First-principles data

DFT-r2SCAN run on Sc₂HfZnN [#123] finished: nearest neighbours (Sc–N) = 2.18 Å, nearest neighbours (Hf–N) = 2.19 Å, nearest neighbours (Hf–Zn) = 3.08 Å
r²SCAN+rVV10 run on RbK₂BAs₂ [#15] finished: nearest neighbours (B–As) = 1.87 Å, nearest neighbours (K–B) = 3.10 Å, nearest neighbours (Rb–B) = 3.34 Å
r²SCAN+rVV10 run on LaAcS₃ [#62] finished: nearest neighbours (La–S) = 2.90 Å, nearest neighbours (Ac–S) = 2.96 Å
r²SCAN+rVV10 run on CsFeScTe3 [P21/m] finished: nearest neighbours (Fe–Te) = 2.63 Å, nearest neighbours (Sc–Te) = 2.87 Å, nearest neighbours (Cs–Te) = 3.75 Å
DFT-r2SCAN run on LaPtIn [#189] finished: nearest neighbours (Pt–In) = 2.82 Å, nearest neighbours (La–Pt) = 3.12 Å
r²SCAN+rVV10 run on BaLaGaS₄ [#11] finished: nearest neighbours (Ga–S) = 2.25 Å, nearest neighbours (La–S) = 2.90 Å, nearest neighbours (Ba–S) = 3.09 Å
DFT-r2SCAN run on FrTl₂In [#11] finished: nearest neighbours (Tl–In) = 3.13 Å, nearest neighbours (Fr–Tl) = 3.91 Å
r²SCAN+U run on Li₃Co₃FeO₈ [#12] finished: nearest neighbours (Co–O) = 1.89 Å, nearest neighbours (Fe–O) = 1.89 Å, nearest neighbours (Li–O) = 2.07 Å
r²SCAN+U run on Tl2CrSnF6 [Pmmn] finished: nearest neighbours (Cr–F) = 1.95 Å, nearest neighbours (Sn–F) = 2.12 Å, nearest neighbours (Tl–F) = 2.66 Å
DFT-r2SCAN run on AuIn [Cmcm] finished: nearest neighbours (Au–In) = 2.80 Å
DFT-r2SCAN run on BaNiAs [#194] finished: nearest neighbours (Ni–As) = 2.39 Å, nearest neighbours (Ba–Ni) = 3.39 Å, nearest neighbours (Ba–As) = 3.40 Å
r²SCAN+rVV10 run on FeV₅Te₁₂ [#11] finished: nearest neighbours (Fe–Te) = 2.63 Å, nearest neighbours (V–Te) = 2.65 Å